1. Mg6In2Sn (#136), 119Sn Mössbauer parameters: r2SCAN isomer shift against CaSnO3 or SnO2 (Sn) 2.39 mm/s, quadrupole splitting (Sn) 0.94 mm/s, field gradient Vzz (Sn) -10.8 ×10²¹ V/m², field gradient's asymmetry (Sn) 0.52
2. CaSn2Cl6 (P21/c), 119Sn Mössbauer spectrum: r2SCAN+rVV10 isomer shift against CaSnO3 or SnO2 (Sn) 4.00 mm/s, quadrupole splitting (Sn) 0.73 mm/s, field gradient Vzz (Sn) -8.82 ×10²¹ V/m², field gradient's asymmetry (Sn) 0.12
3. SrSnV2O8 (C2/c), 119Sn Mössbauer spectrum: r2SCAN isomer shift against CaSnO3 or SnO2 (Sn) -0.01 mm/s, quadrupole splitting (Sn) -0.29 mm/s, field gradient Vzz (Sn) 3.30 ×10²¹ V/m², field gradient's asymmetry (Sn) 0.64
4. Y3ScSn2C (#71), 119Sn Mössbauer parameters: r2SCAN isomer shift against CaSnO3 or SnO2 (Sn) 1.75 mm/s, quadrupole splitting (Sn) -0.43 mm/s, field gradient Vzz (Sn) 4.93 ×10²¹ V/m², field gradient's asymmetry (Sn) 0.60
5. ZrRhPdSn (#216), 119Sn Mössbauer parameters: r2SCAN isomer shift against CaSnO3 or SnO2 (Sn) 1.34 mm/s, quadrupole splitting (Sn) 0.00 mm/s
6. TiRhSn (#189), 119Sn Mössbauer parameters: r2SCAN isomer shift against CaSnO3 or SnO2 (Sn) 1.51 mm/s, quadrupole splitting (Sn) -1.11 mm/s, field gradient Vzz (Sn) 13.3 ×10²¹ V/m²
7. Tm2Ni2Sn (#127), 119Sn Mössbauer parameters: r2SCAN isomer shift against CaSnO3 or SnO2 (Sn) 1.70 mm/s, quadrupole splitting (Sn) -0.88 mm/s, field gradient Vzz (Sn) 10.6 ×10²¹ V/m², field gradient's asymmetry (Sn) 0.00
8. C10H18P2Sn (C2/c), 119Sn Mössbauer spectrum: r2SCAN+rVV10 isomer shift against CaSnO3 or SnO2 (Sn) 3.03 mm/s, quadrupole splitting (Sn) -0.03 mm/s, field gradient Vzz (Sn) 0.41 ×10²¹ V/m², field gradient's asymmetry (Sn) 0.09
9. La2Cu4ZnSn (P-3m1), 119Sn Mössbauer spectrum: r2SCAN isomer shift against CaSnO3 or SnO2 (Sn) 1.53 mm/s, quadrupole splitting (Sn) 0.25 mm/s, field gradient Vzz (Sn) -2.99 ×10²¹ V/m², field gradient's asymmetry (Sn) 0.00
10. Pd4SnB (Cmc21), 119Sn Mössbauer spectrum: r2SCAN isomer shift against CaSnO3 or SnO2 (Sn) 1.62 mm/s, quadrupole splitting (Sn) -1.39 mm/s, field gradient Vzz (Sn) 16.7 ×10²¹ V/m², field gradient's asymmetry (Sn) 0.16
11. K4SnAs2F14 (#2), 119Sn Mössbauer parameters: r2SCAN isomer shift against CaSnO3 or SnO2 (Sn) -0.25 mm/s, quadrupole splitting (Sn) -0.19 mm/s, field gradient Vzz (Sn) 2.02 ×10²¹ V/m², field gradient's asymmetry (Sn) 0.83
12. Ti6SnSb (#38), 119Sn Mössbauer parameters: r2SCAN isomer shift against CaSnO3 or SnO2 (Sn) 1.51 mm/s, quadrupole splitting (Sn) -0.25 mm/s, field gradient Vzz (Sn) 2.87 ×10²¹ V/m², field gradient's asymmetry (Sn) 0.67
13. Pb4Sn3WO13 (#160), 119Sn Mössbauer parameters: r2SCAN isomer shift against CaSnO3 or SnO2 (Sn) 0.09 mm/s, quadrupole splitting (Sn) -0.88 mm/s, field gradient Vzz (Sn) 10.6 ×10²¹ V/m², field gradient's asymmetry (Sn) 0.16
14. LiGa2SnBr5 (#36), 119Sn Mössbauer parameters: r2SCAN+rVV10 isomer shift against CaSnO3 or SnO2 (Sn) 3.95 mm/s, quadrupole splitting (Sn) 0.42 mm/s, field gradient Vzz (Sn) -4.95 ×10²¹ V/m², field gradient's asymmetry (Sn) 0.39
15. Ca2SnO2S2 (#12), 119Sn Mössbauer parameters: r2SCAN isomer shift against CaSnO3 or SnO2 (Sn) 0.71 mm/s, quadrupole splitting (Sn) 1.71 mm/s, field gradient Vzz (Sn) -20.7 ×10²¹ V/m², field gradient's asymmetry (Sn) 0.04
16. NaAuSn (#62), 119Sn Mössbauer parameters: r2SCAN isomer shift against CaSnO3 or SnO2 (Sn) 2.11 mm/s, quadrupole splitting (Sn) 0.79 mm/s, field gradient Vzz (Sn) -8.83 ×10²¹ V/m², field gradient's asymmetry (Sn) 0.71
17. BiSn2S4 (#166), 119Sn Mössbauer parameters: r2SCAN+rVV10 isomer shift against CaSnO3 or SnO2 (Sn) 3.05 mm/s, quadrupole splitting (Sn) 0.16 mm/s, field gradient Vzz (Sn) -1.88 ×10²¹ V/m², field gradient's asymmetry (Sn) 0.00
18. IrIn3Sn (#12), 119Sn Mössbauer parameters: r2SCAN isomer shift against CaSnO3 or SnO2 (Sn) 2.13 mm/s, quadrupole splitting (Sn) -1.23 mm/s, field gradient Vzz (Sn) 14.8 ×10²¹ V/m², field gradient's asymmetry (Sn) 0.18
19. Ba3SnGe2O8 (#164), 119Sn Mössbauer parameters: r2SCAN isomer shift against CaSnO3 or SnO2 (Sn) 4.29 mm/s, quadrupole splitting (Sn) 0.07 mm/s, field gradient Vzz (Sn) -0.81 ×10²¹ V/m², field gradient's asymmetry (Sn) 0.00
20. Zr8ZnSn2 (C2/m), 119Sn Mössbauer spectrum: r2SCAN isomer shift against CaSnO3 or SnO2 (Sn) 1.66 mm/s, quadrupole splitting (Sn) -0.63 mm/s, field gradient Vzz (Sn) 7.50 ×10²¹ V/m², field gradient's asymmetry (Sn) 0.20
21. Li2USnCl8 (#2), 119Sn Mössbauer parameters: r2SCAN isomer shift against CaSnO3 or SnO2 (Sn) 4.35 mm/s, quadrupole splitting (Sn) 0.81 mm/s, field gradient Vzz (Sn) -9.35 ×10²¹ V/m², field gradient's asymmetry (Sn) 0.54
22. Ag4Zn5Sn (#71), 119Sn Mössbauer parameters: r2SCAN isomer shift against CaSnO3 or SnO2 (Sn) 2.26 mm/s, quadrupole splitting (Sn) 0.25 mm/s, field gradient Vzz (Sn) -2.99 ×10²¹ V/m², field gradient's asymmetry (Sn) 0.00
23. CaMg4Sn2 (#136), 119Sn Mössbauer parameters: r2SCAN isomer shift against CaSnO3 or SnO2 (Sn) 1.90 mm/s, quadrupole splitting (Sn) -0.63 mm/s, field gradient Vzz (Sn) 7.23 ×10²¹ V/m², field gradient's asymmetry (Sn) 0.53
24. Eu2SnBr6 (#166), 119Sn Mössbauer parameters: r2SCAN+rVV10 isomer shift against CaSnO3 or SnO2 (Sn) 4.26 mm/s, quadrupole splitting (Sn) -0.16 mm/s, field gradient Vzz (Sn) 1.89 ×10²¹ V/m², field gradient's asymmetry (Sn) 0.00
25. YSc2Sn (#63), 119Sn Mössbauer parameters: r2SCAN isomer shift against CaSnO3 or SnO2 (Sn) 1.71 mm/s, quadrupole splitting (Sn) -0.07 mm/s, field gradient Vzz (Sn) 0.78 ×10²¹ V/m², field gradient's asymmetry (Sn) 0.55
26. LaFe2SnO6 (#1), 119Sn Mössbauer parameters: r2SCAN isomer shift against CaSnO3 or SnO2 (Sn) 0.32 mm/s, quadrupole splitting (Sn) -0.32 mm/s, field gradient Vzz (Sn) 3.78 ×10²¹ V/m², field gradient's asymmetry (Sn) 0.20
27. Ba2Rh6SnAs (#148), 119Sn Mössbauer parameters: r2SCAN isomer shift against CaSnO3 or SnO2 (Sn) 1.62 mm/s, quadrupole splitting (Sn) 1.52 mm/s, field gradient Vzz (Sn) -18.3 ×10²¹ V/m², field gradient's asymmetry (Sn) 0.00
28. Y4SnTe2Se (#10), 119Sn Mössbauer parameters: r2SCAN+rVV10 isomer shift against CaSnO3 or SnO2 (Sn) 1.86 mm/s, quadrupole splitting (Sn) -0.07 mm/s, field gradient Vzz (Sn) 0.81 ×10²¹ V/m², field gradient's asymmetry (Sn) 0.70
29. NiCoSnF6 (#149), 119Sn Mössbauer parameters: r2SCAN isomer shift against CaSnO3 or SnO2 (Sn) 4.58 mm/s, quadrupole splitting (Sn) 0.19 mm/s, field gradient Vzz (Sn) -2.33 ×10²¹ V/m², field gradient's asymmetry (Sn) 0.00
30. Ca2SnS4 (#55), 119Sn Mössbauer parameters: r2SCAN isomer shift against CaSnO3 or SnO2 (Sn) 1.15 mm/s, quadrupole splitting (Sn) 0.98 mm/s, field gradient Vzz (Sn) -11.7 ×10²¹ V/m², field gradient's asymmetry (Sn) 0.26
31. La4GaSnO (#63), 119Sn Mössbauer parameters: r2SCAN isomer shift against CaSnO3 or SnO2 (Sn) 1.83 mm/s, quadrupole splitting (Sn) 0.58 mm/s, field gradient Vzz (Sn) -6.19 ×10²¹ V/m², field gradient's asymmetry (Sn) 0.93
32. SnMo5O8 (#14), 119Sn Mössbauer parameters: r2SCAN isomer shift against CaSnO3 or SnO2 (Sn) 3.69 mm/s, quadrupole splitting (Sn) 1.81 mm/s, field gradient Vzz (Sn) -21.6 ×10²¹ V/m², field gradient's asymmetry (Sn) 0.22